Computed values

Within HSEsol, Si on Al's site next to a vacancy of La in rhombohedral LaAlO3 [R-3c] (in its lowest form at each charge) (remark: rough, as the host's stress is far from linear; the supercell may bias an open shell's anisotropy; not checked against measurements) is found to have an algebraically smallest eigenvalue of Pij, the elastic dipole tensor, in the -1 charge state with EF at the valence-band edge (positive if the crystal expands) of -12.9 eV, an intermediate principal component of the defect elastic dipole in charge state -1, Fermi energy at the valence-band maximum, positive for a defect that expands the host of -6.3 eV and a largest eigenvalue of the defect force-dipole tensor at charge -1, with the Fermi level at the valence band edge (positive when the defect expands the lattice) of -4.3 eV. S on C's site next to S on C's site in C [Fd-3m] (charge -2, atom: S with 7 C at 1.67 to 2.11 Å and 1 S at 2.34 Å, part of the defect) was studied in r2SCAN ΔSCF (remark: such values missed their lab check, which had only other elements; one k-point can split like atoms by about 0.3 eV), where its S 2p XPS chemical shift vs. S on the C site (q = +2) equals -7.79 eV, its initial-state component of the S 2p XPS chemical shift, referenced to sulfur substituting for carbon in the +2 charge state equals -7.31 eV and its final-state relaxation contribution to the S 2p BE shift (reference: S on the C sublattice at charge +2) equals -0.48 eV.